Calculated properties

* Mo(110) whose terrace holds 0.9 F atoms per nm², etch step *MoF3 + *F → MoF4(g) (the Mo is an adatom, and takes F from the terrace), simulation cell with a 1.12 nm² cross-section parallel to the surface: rev-vdW-DF2//r2SCAN+rVV10 (remark: not checked against measurements; the open-shell product is less sure) net reaction energy after product desorption 4.01 eV
* gas-phase electron-impact dissociative ionization NF$_{2}$Br + e⁻ → Br⁺ + NF$_{2}$ + 2e⁻: r2SCAN-D4//ωB97X-D3(BJ) (remark: not checked against measurements) 0 K thermochemical threshold energy 12.84 eV